Simulation summary

AlMe2Cl adsorbate on Si(100)-(2×1) with every dimer atom carrying one Br, undissociated, 0.85 molecules/nm² | RPA@PBEsol//r2SCAN+rVV10 (remark: not checked against measurements; counts from the monomer, though the vapour can be largely dimers; at best metastable, as a reacted form is lower in r2SCAN+rVV10) | adsorption energy (negative if bound): -0.33 eV
TiCl4 adsorbed on amine-functionalized monoclinic HfO2(001) with bridging NH2 and bridging OH at 3.8 and 3.8 per nm², respectively, undissociated, 0.95 molecules/nm² | RPBE-D3//r2SCAN+rVV10 (remark: not checked against measurements; the surface is metastable, as it has a lower form) | adsorption energy (negative if bound): -1.47 eV
CH2CO adsorbate on Ir(111) | r2SCAN+rVV10//rev-vdW-DF2 (remark: the same calculation in rev-vdW-DF2 missed its lab check) | adsorption energy (negative if bound): -2.18 eV | formation energy (against CH4(g), H2O(g) and H2(g)): 2.11 eV
SiH3N(CH3)2(ads) on Mo5Si3(110) with Si termination | optB88-vdW//rev-vdW-DF2 (remark: the same calculation in rev-vdW-DF2 missed its lab check; some starts fell apart, so it may be short-lived) | adsorption energy (negative if bound): -1.41 eV | formation energy (against CH4(g), NH3(g), SiH4(g) and H2(g)): 0.17 eV